| compound | space group | system | functional | remark | ¹⁷O principal hyperfine coupling constant (smallest in magnitude) [MHz] | intermediate-magnitude principal value of the ¹⁷O hyperfine tensor [MHz] | largest-magnitude principal value of the ¹⁷O hyperfine tensor [MHz] | core correction A1c to the ¹⁷O Fermi-contact hyperfine coupling [MHz] |
|---|---|---|---|---|---|---|---|---|
| monoclinic ZrO2 | P21/c | F on O's site next to Si on Zr's site, charge 0, spin 1/2, on the O site with 4 Zr at a mean 2.21 Å, about C1 symmetry, nucleus: O with 3 Zr at 2.08 to 2.18 Å, 2.67 Å from the atom with the most spin | hybrid DFT (HSE06) | this charge is never the stable one | -22.7 | -22.8 | -34.0 | 2.40 |